Simulation summary

Compound	Space group	System	Theory	Result
Fe<sub>6</sub>PbSi	#166	-	PBEsol+DMFT	largest long-lived d-shell local moment in the paramagnetic state 2.322 μ_B; maximum instantaneous local moment of a d shell 2.594 μ_B
Cu<sub>6</sub>SiO<sub>8</sub>	#225	at 6 GPa	PBEsol+DMFT	largest long-lived d-shell local moment in the paramagnetic state 0.787 μ_B; maximum instantaneous local moment of a d shell 0.918 μ_B
manganese hydride MnH2	Pbcn	with the lattice vectors of MgH2	PBEsol+DMFT	largest long-lived d-shell local moment in the paramagnetic state 3.767 μ_B; maximum instantaneous local moment of a d shell 3.884 μ_B
Ta<sub>2</sub>Mn<sub>3</sub>Al	#123	-3.6% biaxial strain in the (110) plane, other dimensions held	PBEsol+DMFT	largest long-lived d-shell local moment in the paramagnetic state 0.610 μ_B; maximum instantaneous local moment of a d shell 1.921 μ_B; m*/m<sub>band</sub> 1.557
FeV2S6	C2/m	-	PBEsol+DMFT	largest long-lived d-shell local moment in the paramagnetic state 0.306 μ_B; maximum instantaneous local moment of a d shell 1.769 μ_B; m*/m<sub>band</sub> 1.232
CrPd<sub>2</sub>Rh	#123	on the lattice of CrNi2Rh	PBEsol+DMFT	largest long-lived d-shell local moment in the paramagnetic state 2.291 μ_B; maximum instantaneous local moment of a d shell 2.943 μ_B
CaMg<sub>3</sub>Ti<sub>4</sub>N<sub>8</sub>	#1	-	PBEsol+DMFT	largest long-lived d-shell local moment in the paramagnetic state 0.052 μ_B; maximum instantaneous local moment of a d shell 1.377 μ_B
MnGaGe	P4/nmm	+3.6% biaxial strain in the (001) plane	PBEsol+DMFT	largest long-lived d-shell local moment in the paramagnetic state 1.887 μ_B; maximum instantaneous local moment of a d shell 2.579 μ_B
Ti<sub>2</sub>Co<sub>3</sub>Ni<sub>2</sub>Al<sub>3</sub>	#99	+3% uniaxial strain along [100]	PBEsol+DMFT	largest long-lived d-shell local moment in the paramagnetic state 0.379 μ_B; maximum instantaneous local moment of a d shell 1.626 μ_B; m*/m<sub>band</sub> 1.415
Ti<sub>3</sub>O	#155	-	PBEsol+DMFT	largest long-lived d-shell local moment in the paramagnetic state 0.118 μ_B; maximum instantaneous local moment of a d shell 1.622 μ_B; m*/m<sub>band</sub> 1.237
VSn<sub>2</sub>PtSe<sub>8</sub>	#156	-1.6% uniaxial strain along [0001]	PBEsol+DMFT	largest long-lived d-shell local moment in the paramagnetic state 1.688 μ_B; maximum instantaneous local moment of a d shell 2.271 μ_B; m*/m<sub>band</sub> 2.790
ScTiSnN	P-3m1	-	PBEsol+DMFT	largest long-lived d-shell local moment in the paramagnetic state 0.152 μ_B; maximum instantaneous local moment of a d shell 1.572 μ_B; m*/m<sub>band</sub> 1.126
Ti<sub>4</sub>CoRh	#123	-	PBEsol+DMFT	largest long-lived d-shell local moment in the paramagnetic state 0.307 μ_B; maximum instantaneous local moment of a d shell 1.645 μ_B; m*/m<sub>band</sub> 1.309
CaMg<sub>2</sub>NiSe<sub>4</sub>	#69	-	PBEsol+DMFT	largest long-lived d-shell local moment in the paramagnetic state 0.508 μ_B; maximum instantaneous local moment of a d shell 1.154 μ_B; m*/m<sub>band</sub> 1.911
SmCo2P2	I4/mmm	+1.6% uniaxial strain along [001]	PBEsol+DMFT	largest long-lived d-shell local moment in the paramagnetic state 0.374 μ_B; maximum instantaneous local moment of a d shell 1.392 μ_B; m*/m<sub>band</sub> 1.684
Ti<sub>3</sub>Co<sub>3</sub>RuAl	#20	+6.75% shear strain between [100] and [010]	PBEsol+DMFT	largest long-lived d-shell local moment in the paramagnetic state 0.358 μ_B; maximum instantaneous local moment of a d shell 1.591 μ_B; m*/m<sub>band</sub> 1.489